First-principles data

rutile VO2 [P42/mnm], (100) surface, 9.1 Å film by PBEsol -> net spin moment 0.3 μB/atom
AlBN<sub>2</sub> [#8] by LAK -> computed smallest direct gap 4.330 eV
Au5CuSn6 [C2/m], Ga substituting for Au (site 1 of 3), 1 in 15 by PBEsol -> cell length a 13.13 Å, lattice parameter b 4.328 Å, lattice parameter c 9.230 Å, average distance from the dopant site to its 8 nearest neighbors 2.809 Å, relative change in volume per atom 0.483 %
MnP-type IrSi [Pnma], (100) surface, 8.4 Å film by PBEsol -> electronic density of states near the Fermi level (within about 0.2 eV) 0.652 states/eV per atom
GeSi<sub>2</sub>N<sub>4</sub> [#9] by PBEsol -> mean nearest-neighbour (NN) distance of germanium for a coordination number of 4 1.834 Å
HfWC [#156] by SevenNet-l3i5 (machine-learned potential) -> volume 14 Å^3/atom
(110)-oriented Ru<sub>2</sub>CoNi surface [#47], 8.4-Å-thick slab by PBE (remark: doubtful: it includes the strain energy of another functional's geometry) -> surface energy σ 2.1 J/m^2
Al<sub>3</sub>Se<sub>2</sub>S, atomically thin sheet by r²SCAN -> EA 3.8 eV
cobalt metastannate [#155] by PBEsol -> largest atomic spin magnetic moment 2.567 Bohr magnetons
(010)-oriented CV<sub>2</sub> surface [#60], 5.7-Å-thick slab by PBEsol -> work function Φ 3.6 eV
t-hafnium oxide by PBE (remark: doubtful) -> cell length a 3.589 Å, average nearest-neighbour interatomic distance 2.064 Å
(100)-oriented InGaAlAs<sub>3</sub> surface [#44], 10.3-Å-thick slab by PBEsol -> ionization energy 5.0 eV
(11-20)-oriented wurtzite zinc sulfide surface [#186], 5.8-Å-thick slab by PBE -> surface energy σ 0.4 J/m^2
NbMoB<sub>4</sub> [#71] by PBEsol -> theoretical density 7.245 g cm⁻³, average nearest-neighbour interatomic distance 1.982 Å, cell length a 3.072 Å, lattice parameter b 5.323 Å, lattice parameter c 6.507 Å, mean nearest-neighbour (NN) distance of niobium for a coordination number of 12 2.406 Å
YAlO3 [R-3c], (11-20) surface, 5.3 Å film by r²SCAN -> surface energy σ 1.4 J/m^2
L10 NiFe [P4/mmm], (101) surface, 8.1 Å film by RPBE -> work function Φ 4.6 eV
ferroelectric lithium niobate, Na substituting for Li (Na<sub>Li</sub>), 1 in every 8 substituted by SevenNet-0 (machine-learned potential) -> substitutional energy 0.6 eV
WMoSe<sub>4</sub> [#59], atomically thin sheet, number of layers: 2 by PBE -> EA 3.8 eV
CdHgZr<sub>2</sub>S<sub>6</sub> [#155] by PET-MAD-S 1.6 (machine-learned potential) -> E<sub>f</sub> -1.2 eV atom⁻¹
TiSn2S6 [P-3m1], V substituting for Ti, 1 in 4 by vdW-DF2 (remark: doubtful) -> M<sub>tot</sub> per cell 1 Bohr magnetons
Li<sub>2</sub>TaNbO<sub>6</sub> [#146] by PBEsol -> bulk modulus K 89 GPa
Li<sub>4</sub>Al<sub>3</sub>GaC<sub>4</sub> [#215] by PBEsol (remark: doubtful) -> E<sub>f</sub> -0.1 eV atom⁻¹
Ge<sub>3</sub>Si<sub>5</sub> [#160], Ga substituting for Ge (Ga<sub>Ge</sub>) (site 3 of 3), 1 in every 12 substituted by PBE -> substitutional energy 0.5 eV
(100)-oriented BaMgSi surface [#129], 11.5-Å-thick slab by PBEsol -> work function Φ 3.0 eV
Cu3Cd3P4 [P-43m] by PBEsol -> E<sub>f</sub> 0.1 eV atom⁻¹
HgZnSSe [P3m1], (11-20) surface, 6.0 Å film by PBEsol -> average nearest-neighbour interatomic distance 2.377 Å, separation of the film's two opposite outermost atomic planes 4.679 Å, closest atom–atom distance 2.265 Å
Cd<sub>4</sub>HgTe<sub>5</sub> [#44] by PET-OMat-S (machine-learned potential) -> volume 36 Å^3/atom
gallium nitride, neutral N self-interstitial (N<sub>i</sub>), simulation box of 36 atoms by PBE -> M<sub>tot</sub> per cell 1 Bohr magnetons, largest atomic spin magnetic moment 0.238 Bohr magnetons
Ni2InBi [Pmn21], (100) surface, 4.0 Å film by PBEsol -> average nearest-neighbour interatomic distance 2.500 Å, separation of the film's two opposite outermost atomic planes 3.595 Å, closest atom–atom distance 2.455 Å
YLu<sub>3</sub>O<sub>6</sub> [#146] by PBEsol -> volume 14 Å^3/atom
NbMoSe<sub>3</sub>Te [#156] by r2SCAN+rVV10 -> cell length a 3.445 Å, lattice parameter c 13.22 Å
(110)-oriented zinc-blende tin carbide surface, 3.6 Å film with H-terminated surfaces by PBE -> slab thickness between the outermost non-H nuclei 1.809 Å, shortest distance between non-H atoms 2.175 Å